crystal & symmetry & case & theory & remark & result \\
\hline
Ru$_{7}$Zr$_{4}$Ge$_{6}$ & Im$\bar{3}$m, No. 229 & neutral Ru antisite on the Ge site, supercell size: 34 atoms & r2SCAN+D3(BJ)-ATM & - & density of states N(E) averaged over approximately E$_{F}$ ± 0.4 eV 0.516 states/eV per atom \\
Sr3HfFeRuO9 & P3m1 & - & DFT-PBEsol & - & magnetic moment 0.27 μ_B/atom \\
Ga$_{3}$In$_{4}$Te$_{6}$Se & P$\bar{1}$, No. 2 & neutral Te vacancy defect (next to 2 Ga and 4 In), supercell size: 28 atoms & BEEF-vdW & - & density of states N(E) averaged over approximately E$_{F}$ ± 0.4 eV 0.369 states/eV per atom \\
SnAlTi$_{6}$ & P$\bar{3}$m1, No. 164 & - & PET-OMAD-S (machine-learned potential) & - & average volume per atom 16.7 Å3/atom \\
In3GeO6 & Cmc21 & neutral Ge-on-In antisite (5-fold site), 40-atom cell & DFT (r2SCAN) & - & average outward movement of the atoms coordinating the defect site 0.062 Å; maximum change in position of a host atom 0.259 Å \\
Ga$_{4}$Pt$_{2}$RhBa & R$\bar{3}$m, No. 166 & - & BEEF-vdW & doubtful: it includes the strain energy of another functional's geometry & ΔH$_{f}$ -0.63 eV/atom \\
Ga$_{8}$Al$_{4}$As$_{2}$BiSb$_{9}$ & Cm, No. 8 & distant dopant pair & PET-OMat-S (machine-learned potential) & - & energy of the pair relative to the two isolated defects -0.106 eV \\
CsRbBrI & P4/mmm & Te substituting for I, 25% Te & DFT-PBEsol & - & unit cell dimension a 5.190 Å; lattice parameter c 7.239 Å; mean distance between the dopant and its 6 nearest neighbours 3.656 Å; relative change in volume per atom -0.184 % \\
TlAgS(010) surface & Pnma, No. 62 & 4.3 Å thick layer & MS0 & doubtful: it includes the strain energy of another functional's geometry & surface energy γ 0.20 J/m^2 \\
AlNi$_{4}$(001) surface & Imma, No. 74 & 11.9 Å thick layer & DFT (r2SCAN) & doubtful & surface energy γ 2.28 J/m^2 \\
RbBS$_{2}$(11$\bar{2}$0) surface & R$\bar{3}$c, No. 167 & 7.9 Å thick layer & hybrid DFT (HSE06) & - & average nearest-neighbour interatomic distance 2.147 Å; distance between the top and bottom atomic planes of the slab 6.897 Å; minimum distance between any two atoms 1.761 Å \\
ScBr$_{2}$I & C2/m, No. 12 & - & optPBE-vdW & - & calculated band gap 2.48 eV \\
Cd3HgS3Se & Amm2 & neutral Cd-on-Hg antisite, 32-atom cell & DFT-PBEsol & - & average outward movement of the atoms coordinating the defect site -0.018 Å; maximum change in position of a host atom 0.019 Å \\
Pt7Au2 & P-31m & (0001) surface, 20.6 Å film & EAM (force field) & - & surface energy γ 1.64 J/m^2 \\
Zr3Ir2AuAl3 & P-62m & (10-10) surface, 12.6 Å film & DFT-PBEsol & - & electron work function 4.03 eV \\
Rh$_{3}$BSn(100) surface & P4/mbm, No. 127 & 11.4 Å thick layer & hybrid DFT (HSE06) & doubtful: it includes the strain energy of another functional's geometry & surface energy γ 1.76 J/m^2 \\